With PBE0, we obtain for Cs₇Fe₄F₁₅ [#14] (remark: doubtful) a computed largest eigenvalue gap in the neighborhood of the Fermi level of 4.005 eV.

Calculations on a neutral Al vacancy (site 1 of 2) in Ga3Al2BAs6 [C2] (72-atom cell) with HSE yield a computed largest eigenvalue gap in the neighborhood of the Fermi level of 1.196 eV and a computed HOMO-LUMO energy gap ΔEHL of 0.000 eV.